Calculated properties

Compound; Symmetry; Method; Result
BaRuZn3; #221; r²SCAN; "ε2^inter(0.5 eV) 38; ε2^inter(0.75 eV) 42; ε2^inter(1 eV) 23; ε2^inter(1.25 eV) 7.8; ε2^inter(1.5 eV) 4.3; ε2^inter(2 eV) 8.2"
BaCa2Al; #99; r²SCAN; "ε2^inter(0.5 eV) 67; ε2^inter(0.75 eV) 69; ε2^inter(1 eV) 37; ε2^inter(1.25 eV) 19; ε2^inter(1.5 eV) 15; ε2^inter(2 eV) 6.7"
Ta2InC; #194; r²SCAN; "ε2^inter(3 eV) 20; ε2^inter(5 eV) 11"
Nb5GaB2; #140; r²SCAN; "ε2^inter(3 eV) 18; ε2^inter(5 eV) 12"
V6WMo5; #71; r²SCAN; "ε2^inter(3 eV) 22; ε2^inter(5 eV) 17"
LaIr2Zn9; I41/amd; r²SCAN; "ε2^inter(0.5 eV) 93; ε2^inter(0.75 eV) 59; ε2^inter(1 eV) 44; ε2^inter(1.25 eV) 32; ε2^inter(1.5 eV) 28; ε2^inter(2 eV) 18"
ScRhGe; #62; r²SCAN; "ε2^inter(3 eV) 14; ε2^inter(5 eV) 9.2"
La2CuGa10; #139; r²SCAN; "ε2^inter(3 eV) 19; ε2^inter(5 eV) 6.8"